First-principles data

With a collision-limit estimate on ωB97M(2)//PBE0-D3(BJ), we obtain for the gas-phase reaction TeCl → Te + Cl (remark: not checked against measurements; spin-orbit coupling is treated only roughly) a log10 k∞ (s⁻¹), upper bound, 200 °C of -13.8, a log10 k∞ (s⁻¹), upper bound, 300 °C of -8.8 and a log10 k∞ (s⁻¹), upper bound, 400 °C of -5.3.
Calculations on a 2-atom Mo cluster on θ-TaN(0001) with a full layer of NH in the sites of the next N (lowest form found, unreacted with the surface) with r²SCAN+rVV10 (remark: this method missed its lab check; rests on an intact structure that is metastable against reacting with the surface; the program warned about an electronic state; the slab's magnetism may be an artefact; an idealized termination) yield a −E_form per atom of the adsorbed cluster, relative to isolated adatoms (positive = stable) of 0.09 eV, an energy required to detach a single atom from the cluster onto the bare surface as an isolated adatom of 0.18 eV, an energy per metal atom referenced to the bulk phase of the metal of 3.13 eV and an average energy per atom needed to remove all atoms of the cluster from the surface to vacuum as free atoms of 2.85 eV.
Calculations on the band of the symmetric C-H stretch of CH3 bonded to C (mixed with the symmetric C-H stretch of CH2 bonded to two C; one mode per cell) at the reacting site after the step O-H* + Si(nPr)Cl3 → O-Si(nPr)Cl2* + HCl on α-cristobalite SiO2(101) with 4.9 single silanols per nm² (1.6 nm² cell) with GGA-PBEsol (remark: not checked against measurements; the product may have lower forms; rough, from few k-points) yield an in-plane IR intensity per cell (x + y) of 18 km/mol.
With ωB97M-V//ωB97X-D3(BJ), we obtain for gaseous SnMe2(NC4H8) (name: dimethyl(pyrrolidino)tin) (remark: not checked against measurements) an ionization energy (adiabatic) of 5.91 eV.